Crystal & Space group & Method & Remark & Result \\
\hline
TaHfN$_3$ & Pcca & DFT (r2SCAN) & - & average volume per atom 12 Å³/atom \\
AlBe$_2$O$_2$N & Cmc2$_1$ & DFT (r2SCAN) & - & ΔH$_f$ -2.4 eV per atom \\
SrCu2F6 & C2/c & DFT (r2SCAN) & the magnetic order is undecided & highest magnetic moment on any atom 0.76 μ_B; net magnetization 0.02 T; energy by which FM order is favored over the best competing order -14 meV per magnetic atom \\
Ag$_4$SeS & P2$_1$ & HSE06+D3 & - & calculated E$_{gap}$ 0.2 eV \\
La2ZnRhSe6 & P1 & r²SCAN+rVV10 & - & ΔH$_f$ -1.4 eV per atom \\
FeLiGeO$_4$ & Pc & r²SCAN+U & - & G-modulus 28 GPa; Young modulus 71 GPa \\
Al$_3$O$_5$H & Cc & DFT (r2SCAN) & - & average volume per atom 8 Å³/atom \\
ZnCrTiSe3S & P41 & r²SCAN+rVV10 & - & calculated density 5.04 g/cm³; energy above the lowest-energy combination of other phases 48 meV atom⁻¹; cohesive energy of the solid 4.14 eV per atom; DOS at E$_F$ 0.05 per eV per atom \\
MoKO$_2$ & R$\bar{3}$m & hybrid DFT (HSE06) & - & calculated smallest direct band-gap energy E$_g$,dir 2.98 eV; calculated density 5.18 g/cm³; energy above the lowest-energy combination of other phases 239 meV atom⁻¹ \\
Mg4In14Sb17 & Cm & DFT (r2SCAN) & - & calculated density 5.22 g/cm³; energy above the lowest-energy combination of other phases 27 meV atom⁻¹; cohesive energy of the solid 2.65 eV per atom; DOS at E$_F$ 0.19 per eV per atom \\
GaScMgO$_4$ & Imma & r²SCAN+U & - & average volume per atom 11 Å³/atom \\
Sr$_6$C & C2/m & DFT (r2SCAN) & - & ΔH$_f$ 0.0 eV per atom \\
VCa$_5$P$_4$ & P$\bar{1}$ & DFT (r2SCAN) & - & calculated E$_{gap}$ 0.0 eV \\
InZn$_2$LiTe$_4$ & I$\bar{4}$2m & hybrid DFT (HSE06) & - & magnetic moment 0.0 Bohr magnetons per atom \\
Al$_8$Cd$_7$CaAs$_8$S$_8$ & R3m & r²SCAN+rVV10 & - & magnetic moment 0.0 Bohr magnetons per atom \\
TcCCl$_7$ & P$\bar{1}$ & r²SCAN+rVV10 & - & highest magnetic moment on any atom 1.63 μ_B; net magnetization 0.11 T; unsigned degree of spin polarisation at E$_F$ 100 %; energy by which FM order is favored over the best competing order 16 meV per magnetic atom \\